Simulation summary

Pd6AuAg (P4/mmm), lattice parameters set to Pd6AuCu values by r2SCAN meta-GGA => incompressibility 214 GPa
Rb2LaLuTe4 (P2/m) by r2SCAN meta-GGA => incompressibility 28 GPa
Rb2PdH6 (Fm-3m) by DFT (PBEsol) => incompressibility 15 GPa
Fe2PtNiN (P4/mmm), at 10 GPa by r2SCAN meta-GGA => incompressibility 269 GPa
SnCd3Se4 (I4/mmm) by PET-OMat-S (machine-learned potential) => incompressibility 55 GPa
Zr2PtCo3Si4 (P-4m2) by PET-OMat-S (machine-learned potential) => incompressibility 179 GPa
Mg3NiAu2 (P4/mmm) by PET-OMat-S (machine-learned potential) => incompressibility 82 GPa
Co8Fe4AlSi3 (Pm-3m) by SevenNet-0 (machine-learned potential) => incompressibility 217 GPa